DFT-r2SCAN predicts that Ba3SrO4 (Pm-3m) has a theoretical bandgap energy of 2.5 eV.
DFT-HSE06 gives BiMgCdInO6 (R3) a theoretical bandgap energy of 2.0 eV.
DFT-r2SCAN predicts that Zn2GaTi2N5 (Cc) has a theoretical bandgap energy of 2.6 eV.
DFT-PBEsol gives ErOs (Pm-3m) (remark: 4f levels left out) a theoretical bandgap energy of 0.0 eV.